DFT results

Q: What does r2SCAN+rVV10 give for wurtzite AlN co-doped with Zn (8.33% of cation sites) and Si (8.33% of cation sites) ((0001) thin film under -2% biaxial strain, one quasirandom Al40Zn4Si4N48 supercell, monodomain state)?
A: The clamped-ion term e33^(0) is -0.57 C/m2, the e33, ionic part is 1.64 C/m2 and the C33 at fixed internal atomic coordinates is 527 GPa.

Q: What does a collision-limit estimate on CCSD(T)//PBE0-D3(BJ) give for the gas-phase reaction SiBr3 → SiBr2 + Br (remark: not checked against measurements)?
A: The log₁₀ of the upper-bound high-pressure-limit rate coefficient in s⁻¹ at 200 °C is -6.3, the log₁₀ of the upper-bound high-pressure-limit rate coefficient in s⁻¹ at 300 °C is -2.4 and the log₁₀ of the upper-bound high-pressure-limit rate coefficient in s⁻¹ at 400 °C is 0.4.

Task: estimate the r2SCAN+rVV10 result for SiH(NMe2)3 adsorbed on Si(111), with one CH3 on each top Si atom (coverage 0.87 × 10¹⁴ cm⁻², molecular state) (remark: not checked against measurements).
Answer: electronic adsorption energy ΔE_ads, exothermic negative -0.48 eV

Q: What does DFT (r2SCAN) give for an ordered alloy with aluminum at a site fraction x = 1/4 on the gallium sublattice of gallium arsenide (GaAs) in F-43m, #216 (charge-neutral Ga3AlAs4 cell with P-43m symmetry, sheared on the (111) plane in the [11-2] direction, remaining stresses relaxed to zero)?
A: The true shear stress at a shear strain of 42% is 6.39 GPa, the true shear stress at a shear strain of 45.5% is 6.28 GPa and the true shear stress at a shear strain of 49% is 5.81 GPa.

Task: estimate the harmonic transition-state theory on rev-vdW-DF2 result for the reaction Al(CH3)3Cl* + MoO2Cl* → Al(CH3)2Cl* + MoO2(CH3)Cl* on Mo(110) (remark: this method missed its lab check on barriers; only an estimate, as no saddle converged; further bonds break past the saddle).
Answer: 300 °C reverse rate constant per site at unit coverages, log10(k/s⁻¹) 3.2

Q: What does LAK on r2SCAN geometries give for an O atom (bonded to 2 In and 2 Zn; 2.82 Å from the defect) at interstitial H (charge -1; as H on metal; nearest metals Zn at 1.7 Å, Zn at 1.7 Å, Zn at 1.8 Å, In at 2.9 Å and Zn at 3.3 Å) in amorphous In-Ga-Zn oxide (In:Ga:Zn = 5:1:6) (remark: such values missed their lab check; a learned potential made the glass; usually not the lowest form at this charge; includes a lasting rearrangement of the glass)?
A: The ¹⁷O quadrupole coupling C_Q (eQV_zz/h) is -0.90 MHz.

Task: estimate the a collision-limit estimate on PBE0-D3(BJ) result for the gas-phase reaction WOCl4(NH3) → WOCl4 + NH3 (remark: not checked against measurements).
Answer: log₁₀ of the upper-bound high-pressure-limit rate coefficient in s⁻¹ at 200 °C 6.6, log₁₀ of the upper-bound high-pressure-limit rate coefficient in s⁻¹ at 300 °C 8.3 and log₁₀ of the upper-bound high-pressure-limit rate coefficient in s⁻¹ at 400 °C 9.5

Task: estimate the ωB97M-V/SMD//B3LYP-D4 result for the rupture of the Hf–O linkage of Hf(OH)3–OSi(OH)3 (a molecular model of hafnium silicate) on reaction with HF in water (pathway with the entering group first bound to the metal, at 1 M etchant with 3 more explicit waters) (remark: this method missed its lab check; includes the metal's uptake of water; the metal may hold too few waters; forms with a further bridge, which can be much lower, were left out).
Answer: electronic energy change on forming the reactant complex from the isolated reactants -140.3 kJ/mol, ΔE_elec of TS1 (Hf-F formation) vs. separated reactants -98.3 kJ/mol, ΔE_elec(separated reactants → IM1, bond unbroken, new metal-bound group other than H2O) -178.9 kJ/mol, electronic energy change from the isolated reactants to transition state 2 (2 transfers of hydrogen) -121.5 kJ/mol, electronic energy change from separated reactants to the second intermediate, in which the metal has gained a ligand other than water and the bond is still intact -140.1 kJ/mol and TS3 electronic energy (Hf-O bond breaks, vs. free reactants) -109.4 kJ/mol